Calculations on CuNiPt₇ (space group Imm2, #44) with DFT-PBEsol yield a cell volume per atom of 14.2 Å^3/atom. With hybrid DFT (HSE06), we obtain for BaO₆SrTaZr (space group F4̄3m, #216) a cell volume per atom of 13.9 Å^3/atom.